Relaxed structures from a DFT study of these cases:
- the reaction Ge(hfac)3* + Hhfac(g) → Ge(hfac)4* + H* (on O) at a top Ge atom (originally bonded to 5 O) on bare rutile GeO2(110)
- the reaction Ge(hfac)4* + 4 H* (on O) → Ge vacancy holding 4 H + Ge(hfac)4(g) at a top Ge atom (originally bonded to 5 O) on bare rutile GeO2(110)
- the reaction Ge* + 4 Hhfac(g) → Ge vacancy holding 4 H + Ge(hfac)4(g) at a top Ge atom (originally bonded to 5 O) on bare rutile GeO2(110)
- the etch reaction GeO2(s) + 4 Hhfac(g) → Ge(hfac)4(g) + 2 H2O(g) of bulk GeO2 (P42/mnm)
- a top Ge atom (originally bonded to 5 O) carrying 3 hfac (the surface has 3 H on its O atoms) on bare rutile GeO2(110)
- a top Ge atom (originally bonded to 5 O) carrying 4 hfac (the surface has 4 H on its O atoms) on bare rutile GeO2(110)

They can include metastable forms and reference structures, such as a clean host or a free molecule. Learned potentials proposed many of the starting structures, and made any amorphous part.

A slab (C20F24Ge64H8O136), relaxed in r2SCAN+rVV10 with the first 96 atoms held:
252
Lattice="13.0533 0 0 -5.9274 10.9367 0 0 0 32.5" pbc="T T F"
O 6.525 0 6
O 9.047 1.367 6
O 11.57 2.734 6
O 1.039 4.101 6
O 3.561 5.469 6
O 6.084 6.836 6
O 8.606 8.203 6
O -1.925 9.57 6
Ge 7.786 0.684 7.067
Ge 10.309 2.051 7.067
Ge -0.222 3.418 7.067
Ge 2.3 4.785 7.067
Ge 4.822 6.152 7.067
Ge 7.345 7.519 7.067
Ge -3.186 8.886 7.067
Ge -0.664 10.253 7.067
O 11.24 0.332 7.162
O 4.332 1.034 7.163
O 0.709 1.699 7.162
O 6.855 2.402 7.163
O 3.231 3.066 7.162
O 9.377 3.769 7.163
O 5.753 4.434 7.162
O -1.154 5.136 7.163
O 8.276 5.801 7.162
O 1.369 6.503 7.163
O -2.255 7.168 7.162
O 3.891 7.87 7.163
O 0.267 8.535 7.162
O 6.414 9.237 7.163
O 2.79 9.902 7.162
O -4.117 10.604 7.163
Ge 13.052 0 7.459
Ge 2.521 1.367 7.459
Ge 5.043 2.734 7.459
Ge 7.566 4.101 7.459
Ge 10.088 5.468 7.459
Ge -0.443 6.835 7.459
Ge 2.079 8.203 7.459
Ge 4.602 9.57 7.459
O 6.525 0 8.44
O 9.047 1.367 8.44
O 11.569 2.734 8.44
O 1.038 4.101 8.44
O 3.561 5.468 8.44
O 6.083 6.835 8.44
O 8.606 8.202 8.44
O -1.925 9.569 8.44
O 13.051 0 9.256
O 2.52 1.367 9.256
O 5.043 2.734 9.256
O 7.565 4.101 9.256
O 10.087 5.468 9.256
O -0.444 6.836 9.256
O 2.079 8.203 9.256
O 4.601 9.57 9.256
Ge 6.524 0 10.282
Ge 9.046 1.367 10.282
Ge 11.569 2.734 10.282
Ge 1.038 4.101 10.282
Ge 3.56 5.468 10.282
Ge 6.083 6.835 10.282
Ge 8.605 8.202 10.282
Ge -1.926 9.569 10.282
O 4.682 0.388 10.39
O 10.889 0.978 10.391
O 7.204 1.756 10.39
O 0.358 2.345 10.391
O 9.727 3.123 10.39
O 2.88 3.713 10.391
O -0.804 4.49 10.39
O 5.403 5.08 10.391
O 1.718 5.857 10.39
O 7.925 6.447 10.391
O 4.241 7.224 10.39
O -2.606 7.814 10.391
O 6.763 8.591 10.39
O -0.083 9.181 10.391
O -3.768 9.958 10.39
O 2.439 10.548 10.391
Ge 1.259 0.683 10.512
Ge 3.781 2.051 10.512
Ge 6.304 3.418 10.512
Ge 8.826 4.785 10.512
Ge -1.705 6.152 10.512
Ge 0.818 7.519 10.512
Ge 3.34 8.886 10.512
Ge 5.862 10.253 10.512
O 13.051 0 11.677
O 2.52 1.367 11.677
O 5.043 2.734 11.677
O 7.565 4.101 11.677
O 10.087 5.468 11.677
O -0.444 6.835 11.677
O 2.079 8.202 11.677
O 4.601 9.569 11.677
O 6.081 6.831 12.201
O -1.936 9.566 12.248
O 6.525 0.003 12.258
O 9.043 1.371 12.263
O 11.567 2.735 12.256
O 1.057 4.106 12.252
O 3.591 5.481 12.277
O 8.58 8.186 12.264
Ge 7.789 0.687 13.436
Ge 10.301 2.054 13.437
Ge -0.21 3.424 13.408
Ge 2.332 4.799 13.427
Ge -3.211 8.868 13.411
Ge -0.672 10.245 13.409
O 4.361 0.977 13.533
O 0.68 1.757 13.52
O -1.115 5.081 13.531
O 8.267 5.831 13.542
Ge 4.876 6.188 13.488
O 1.401 6.453 13.539
O -2.273 7.218 13.541
Ge 7.293 7.486 13.466
O 0.231 8.588 13.534
O -4.097 10.547 13.521
Ge 13.048 0.004 13.606
O 11.195 0.394 13.556
Ge 2.515 1.357 13.611
O 6.886 2.345 13.569
Ge 5.042 2.727 13.61
O 3.209 3.109 13.552
O 9.405 3.707 13.557
Ge 7.565 4.112 13.639
O 5.733 4.455 13.568
Ge -2.958 5.468 13.621
O 3.9 7.846 13.557
Ge 2.073 8.205 13.616
O 6.426 9.214 13.552
Ge 4.598 9.57 13.634
O 2.755 9.967 13.555
Ge -0.437 6.83 13.651
O 6.092 6.848 14.647
O 9.035 1.374 14.708
O -1.472 2.74 14.672
O 1.051 4.104 14.667
O 3.581 5.467 14.694
O -4.441 8.192 14.674
O -1.937 9.573 14.663
O 0.586 10.933 14.676
O 0 0.041 15.458
O 2.495 1.313 15.459
O 5.02 2.675 15.499
O 7.574 4.12 15.529
O -2.913 5.469 15.468
O -0.414 6.818 15.511
O 2.022 8.21 15.473
O 4.568 9.593 15.535
H 6.268 7.842 16.354
Ge 9.021 1.405 16.534
Ge -1.483 2.748 16.463
Ge 1.083 4.089 16.466
Ge 3.687 5.539 16.496
Ge 8.603 8.104 16.47
Ge -1.938 9.548 16.456
Ge 0.593 10.933 16.464
O 10.856 1.028 16.737
Ge 3.681 1.999 16.747
O 9.755 3.097 16.743
Ge 6.231 3.486 16.694
O 2.855 3.709 16.731
O 6.793 8.604 16.707
Ge 3.296 8.744 16.746
Ge 5.894 10.291 16.712
O 4.69 0.332 16.754
O 7.179 1.745 16.766
O 0.326 2.38 16.771
O -0.734 4.43 16.765
Ge 8.884 4.932 16.773
O 1.786 5.772 16.823
O -2.576 7.855 16.755
O -0.126 9.242 16.777
O -3.76 9.848 16.782
O 2.402 10.619 16.775
Ge 1.233 0.642 16.868
Ge -1.654 6.151 16.881
O 8.027 6.523 16.925
O 4.194 7.191 16.856
Ge 0.817 7.489 16.878
O 5.271 4.961 17.015
O 2.505 1.319 17.917
O 7.6 4.06 17.934
O -2.876 5.39 17.94
O 2.029 8.279 17.947
O 7.071 10.908 17.916
O 5.031 2.569 17.955
O -0.416 6.826 17.981
O 4.573 9.583 17.964
H 4.99 8.87 18.47
H 4.642 3.189 18.605
H 7.223 4.688 18.569
O 9.282 1.348 18.932
O 3.353 4.038 19.611
F 6.345 8.016 19.649
C 8.884 0.455 19.654
C 1.589 10.935 19.828
H 1.403 9.868 19.875
F 0.844 4.8 19.978
C 6.533 0.871 20.14
O 6.67 2.184 20.136
F -1.875 3.634 20.081
O 6.09 4.701 20.116
C 3.196 5.149 20.077
F -0.951 10.025 20.067
F 4.17 1.09 20.204
F 11.151 0.098 20.347
C 5.54 5.885 20.329
C 4.218 6.154 20.298
F 7.776 6.652 20.517
F 1.495 6.807 20.481
H 3.894 7.171 20.467
C 5.175 0.312 20.57
C 1.778 5.512 20.587
C 6.512 7.049 20.569
C 3.975 10.746 20.635
F 3.824 9.413 20.707
F -2.418 5.628 20.769
O 8.496 3.936 20.932
C -2.248 4.367 21.125
Ge 6.69 3.495 21.358
C 9.496 3.789 21.697
F 6.292 7.618 21.773
F 5.143 0.205 21.922
F 9.636 0.294 21.88
F 1.75 5.2 21.915
O 4.924 3.113 21.972
F -1.274 4.312 22.05
F 2.423 2.405 22.298
O 6.831 4.93 22.688
O 7.266 2.342 22.784
C 9.512 3.127 22.923
C 4.383 3.492 23.055
C 8.409 2.42 23.351
C 3.09 2.731 23.389
H 10.429 3.079 23.486
C 6.055 5.109 23.676
C 4.866 4.447 23.937
F 3.431 1.608 24.044
F 2.3 3.453 24.194
F 7.718 6.649 24.369
F 7.963 0.394 24.473
F 5.644 7.217 24.649
C 8.459 1.614 24.652
C 6.509 6.197 24.664
H 4.3 4.693 24.822
F 9.699 1.511 25.133
F 7.704 2.247 25.569
F 6.53 5.692 25.909

A slab (C20F24Ge64H8O136), relaxed in r2SCAN+rVV10 with the first 96 atoms held:
252
Lattice="13.0533 0 0 -5.9274 10.9367 0 0 0 32.5" pbc="T T F"
O 6.525 0 6
O 9.047 1.367 6
O 11.57 2.734 6
O 1.039 4.101 6
O 3.561 5.469 6
O 6.084 6.836 6
O 8.606 8.203 6
O -1.925 9.57 6
Ge 7.786 0.684 7.067
Ge 10.309 2.051 7.067
Ge -0.222 3.418 7.067
Ge 2.3 4.785 7.067
Ge 4.822 6.152 7.067
Ge 7.345 7.519 7.067
Ge -3.186 8.886 7.067
Ge -0.664 10.253 7.067
O 11.24 0.332 7.162
O 4.332 1.034 7.163
O 0.709 1.699 7.162
O 6.855 2.402 7.163
O 3.231 3.066 7.162
O 9.377 3.769 7.163
O 5.753 4.434 7.162
O -1.154 5.136 7.163
O 8.276 5.801 7.162
O 1.369 6.503 7.163
O -2.255 7.168 7.162
O 3.891 7.87 7.163
O 0.267 8.535 7.162
O 6.414 9.237 7.163
O 2.79 9.902 7.162
O -4.117 10.604 7.163
Ge 13.052 0 7.459
Ge 2.521 1.367 7.459
Ge 5.043 2.734 7.459
Ge 7.566 4.101 7.459
Ge 10.088 5.468 7.459
Ge -0.443 6.835 7.459
Ge 2.079 8.203 7.459
Ge 4.602 9.57 7.459
O 6.525 0 8.44
O 9.047 1.367 8.44
O 11.569 2.734 8.44
O 1.038 4.101 8.44
O 3.561 5.468 8.44
O 6.083 6.835 8.44
O 8.606 8.202 8.44
O -1.925 9.569 8.44
O 13.051 0 9.256
O 2.52 1.367 9.256
O 5.043 2.734 9.256
O 7.565 4.101 9.256
O 10.087 5.468 9.256
O -0.444 6.836 9.256
O 2.079 8.203 9.256
O 4.601 9.57 9.256
Ge 6.524 0 10.282
Ge 9.046 1.367 10.282
Ge 11.569 2.734 10.282
Ge 1.038 4.101 10.282
Ge 3.56 5.468 10.282
Ge 6.083 6.835 10.282
Ge 8.605 8.202 10.282
Ge -1.926 9.569 10.282
O 4.682 0.388 10.39
O 10.889 0.978 10.391
O 7.204 1.756 10.39
O 0.358 2.345 10.391
O 9.727 3.123 10.39
O 2.88 3.713 10.391
O -0.804 4.49 10.39
O 5.403 5.08 10.391
O 1.718 5.857 10.39
O 7.925 6.447 10.391
O 4.241 7.224 10.39
O -2.606 7.814 10.391
O 6.763 8.591 10.39
O -0.083 9.181 10.391
O -3.768 9.958 10.39
O 2.439 10.548 10.391
Ge 1.259 0.683 10.512
Ge 3.781 2.051 10.512
Ge 6.304 3.418 10.512
Ge 8.826 4.785 10.512
Ge -1.705 6.152 10.512
Ge 0.818 7.519 10.512
Ge 3.34 8.886 10.512
Ge 5.862 10.253 10.512
O 13.051 0 11.677
O 2.52 1.367 11.677
O 5.043 2.734 11.677
O 7.565 4.101 11.677
O 10.087 5.468 11.677
O -0.444 6.835 11.677
O 2.079 8.202 11.677
O 4.601 9.569 11.677
O 1.049 4.102 12.248
O 6.084 6.834 12.209
O 9.049 1.362 12.252
O -1.479 2.731 12.255
O 3.587 5.479 12.26
O 8.578 8.186 12.268
O -1.934 9.563 12.251
O 0.596 10.932 12.258
Ge 7.785 0.68 13.42
Ge 10.309 2.051 13.416
Ge -0.212 3.422 13.415
Ge 2.322 4.799 13.406
Ge -3.21 8.872 13.409
Ge -0.675 10.248 13.42
O 4.359 0.973 13.521
O 0.68 1.756 13.535
O 6.897 2.34 13.55
O 3.206 3.116 13.54
O 9.409 3.703 13.549
O -1.117 5.079 13.53
Ge 4.868 6.18 13.462
O 1.392 6.454 13.529
O -2.281 7.218 13.539
Ge 7.295 7.48 13.48
O 3.905 7.841 13.547
O 0.231 8.592 13.537
O -4.093 10.555 13.537
Ge -0.001 0 13.61
O 11.203 0.388 13.562
Ge 2.522 1.367 13.632
Ge 5.045 2.724 13.617
Ge 7.567 4.1 13.647
O 5.736 4.457 13.559
Ge -2.958 5.464 13.627
O 8.264 5.826 13.558
Ge -0.444 6.835 13.644
Ge 2.074 8.204 13.617
O 6.432 9.202 13.556
Ge 4.605 9.561 13.643
O 2.764 9.966 13.559
O 6.522 0.003 14.685
O 9.049 1.369 14.675
O -1.48 2.736 14.678
O 1.049 4.104 14.662
O 3.545 5.481 14.662
O 6.077 6.816 14.659
O -4.449 8.208 14.674
O -1.941 9.578 14.67
O 0.011 0.035 15.47
O 2.53 1.365 15.491
O 5.049 2.658 15.464
O 7.592 4.079 15.544
O -2.915 5.454 15.475
O -0.441 6.83 15.495
O 2.041 8.209 15.466
O 4.607 9.565 15.544
H 5.876 5.735 16.123
Ge 9.044 1.378 16.461
Ge -1.487 2.759 16.472
Ge 1.061 4.111 16.456
Ge 3.567 5.56 16.46
Ge 8.618 8.111 16.463
Ge -1.938 9.576 16.468
Ge 0.608 10.922 16.484
O 5.361 5.05 16.622
O 0.341 2.406 16.748
O -0.125 9.233 16.743
Ge 5.911 10.306 16.75
O 4.717 0.334 16.793
Ge 1.29 0.693 16.821
O 10.862 1.029 16.769
O 7.238 1.712 16.788
O 9.752 3.071 16.782
Ge 6.257 3.393 16.753
O 2.87 3.802 16.769
O -0.751 4.436 16.773
Ge 8.859 4.927 16.79
O 1.716 5.812 16.761
O 7.997 6.522 16.842
Ge 0.785 7.517 16.85
O -2.591 7.872 16.756
H 6.288 7.869 16.759
O 6.861 8.659 16.817
Ge 3.32 8.752 16.763
O -3.751 9.88 16.785
O 2.433 10.606 16.769
Ge 3.785 2.066 16.856
Ge -1.676 6.156 16.879
O 4.173 7.154 16.867
O -0.022 0.071 17.911
O 2.529 1.372 17.932
O 5.061 2.752 17.917
O 7.576 4.1 17.926
O -2.902 5.406 17.943
O 2.011 8.293 17.917
O 4.637 9.541 17.916
O -0.434 6.839 17.962
H 7.417 4.529 18.799
H 4.399 9.868 18.817
F 5.018 5.462 19.35
F -2.143 9.703 19.38
F 0.786 10.581 19.418
F 11.617 1.899 19.629
F 0.654 2.447 19.785
F -2.785 7.665 19.783
F 9.252 3.317 19.943
H 2.142 0.503 19.999
O 3.362 10.19 20.101
F 3.059 5.214 20.223
F 0.264 8.614 20.182
C -2.827 8.909 20.228
C -0.309 1.707 20.314
O 5.284 7.963 20.332
C 2.58 9.268 20.293
C 1.078 9.652 20.349
C -4.546 10.739 20.313
C 0.058 0.222 20.417
O 7.63 5.379 20.367
C 4.252 5.808 20.391
C -4.266 9.398 20.4
H 2.055 7.193 20.504
C 4.13 7.332 20.455
C 2.892 7.874 20.482
O 7.964 8.441 20.657
O 6.188 10.44 20.759
F -2.324 4.586 20.907
C 9.512 4.04 21.024
C 8.442 5.147 21.244
F -2.222 8.964 21.425
F 4.8 5.298 21.502
F 0.808 10.202 21.547
F -0.52 2.137 21.58
Ge 6.355 8.712 21.579
F 9.545 3.201 22.083
C 8.536 5.771 22.543
O 6.59 7.152 22.506
O 4.828 9.182 22.629
O 7.494 9.63 22.913
F 8.793 0.526 23.098
C 7.667 6.67 23.065
H 9.332 5.428 23.191
C 4.751 10.129 23.471
F 2.222 0.343 23.713
C 7.107 10.53 23.715
F 2.513 9.426 23.761
C 3.314 10.478 23.883
C 5.794 10.863 24.012
C 1.12 0.312 24.454
C 7.911 7.093 24.524
F -4.026 7.831 24.638
H 11.512 0.721 24.709
F 0.771 1.567 24.76
F 6.889 7.815 25.002
F 3.271 10.905 25.153
F 8.06 6.024 25.321
F -4.54 10.601 25.596

A molecule (C20F24GeH4O8), relaxed in r2SCAN+rVV10:
57
C20F24GeH4O8
Ge 0.575 -0.135 -0.367
O 2.162 0.787 -0.774
C 2.611 1.731 -0.032
C 4.053 2.1 -0.386
F 4.52 3.08 0.394
F 4.116 2.504 -1.657
F 4.844 1.033 -0.24
C 1.931 2.424 0.944
C 0.565 2.228 1.127
C -0.237 3.264 1.926
F -0.616 4.226 1.058
F 0.504 3.835 2.874
F -1.326 2.744 2.466
O -0.16 1.353 0.559
H 2.431 3.201 1.499
O 1.22 -1.581 -1.382
C 0.436 -2.446 -1.909
C 1.159 -3.322 -2.935
F 0.34 -4.226 -3.48
F 2.17 -3.966 -2.347
F 1.654 -2.559 -3.913
C -0.889 -2.67 -1.608
C -1.491 -2.011 -0.54
C -2.816 -2.549 0.017
F -2.508 -3.492 0.932
F -3.551 -3.123 -0.934
F -3.524 -1.607 0.618
O -0.982 -1.085 0.165
H -1.437 -3.436 -2.132
O 1.448 -0.653 1.182
C 1.32 -1.593 2.078
C 1.687 -2.996 1.597
F 1.849 -3.862 2.599
F 0.711 -3.488 0.797
F 2.812 -2.969 0.878
C 0.985 -1.408 3.377
C 0.654 -0.127 3.957
C 0.311 -0.204 5.47
F -0.013 0.982 5.963
F 1.365 -0.68 6.161
F -0.718 -1.047 5.672
O 0.628 0.961 3.418
H 0.99 -2.268 4.031
O -0.286 0.381 -1.924
C -0.815 1.474 -2.402
C 0.19 2.555 -2.796
F -0.349 3.512 -3.555
F 1.22 2.023 -3.458
F 0.69 3.157 -1.691
C -2.131 1.676 -2.647
C -3.17 0.716 -2.353
C -4.593 1.209 -2.732
F -4.663 1.451 -4.055
F -4.872 2.362 -2.096
F -5.523 0.32 -2.418
O -3.057 -0.395 -1.876
H -2.425 2.604 -3.116

A molecule (C20F24GeH4O8), relaxed in r2SCAN+rVV10:
57
C20F24GeH4O8
Ge -0.252 0.241 0.267
O -0.252 -1.571 -0.258
C -1.205 -2.112 -0.922
C -0.851 -3.527 -1.391
F 0.053 -3.443 -2.38
F -1.921 -4.174 -1.859
F -0.322 -4.238 -0.4
C -2.417 -1.555 -1.26
C -2.747 -0.244 -0.907
C -4.165 0.264 -1.21
F -4.944 -0.065 -0.161
F -4.671 -0.321 -2.296
F -4.196 1.576 -1.361
O -2.042 0.576 -0.256
H -3.125 -2.135 -1.828
O -0.193 2.086 0.623
C 0.89 2.748 0.691
C 0.642 4.259 0.763
F 1.785 4.941 0.874
F -0.13 4.545 1.809
F 0.02 4.661 -0.35
C 2.181 2.249 0.738
C 2.398 0.893 0.894
C 3.793 0.382 1.274
F 3.799 0.093 2.585
F 4.732 1.303 1.042
F 4.101 -0.722 0.602
O 1.532 -0.041 0.841
H 3.013 2.931 0.802
O 0.992 1.488 3.301
C 1.038 0.507 4.014
C 1.965 0.536 5.258
F 2.738 -0.565 5.302
F 2.754 1.602 5.256
F 1.225 0.555 6.383
C 0.277 -0.713 3.879
C -0.642 -0.939 2.911
C -1.546 -2.167 3.011
F -1.463 -2.92 1.897
F -2.823 -1.779 3.132
F -1.249 -2.952 4.05
O -0.978 -0.171 1.906
H 0.388 -1.462 4.649
O 0.312 0.702 -1.465
C 0.766 0.077 -2.515
C 2.216 -0.403 -2.403
F 2.741 -0.756 -3.577
F 2.303 -1.457 -1.58
F 2.988 0.575 -1.887
C 0.115 -0.107 -3.692
C -1.242 0.308 -3.963
C -1.663 0.116 -5.445
F -1.607 -1.194 -5.763
F -0.825 0.767 -6.271
F -2.895 0.549 -5.666
O -2.06 0.752 -3.184
H 0.669 -0.553 -4.505
